Simulation summary

trigonal BiHgSb(01-12) surface in P3m1 by DFT-r2SCAN → specific surface energy 0.28 J/m2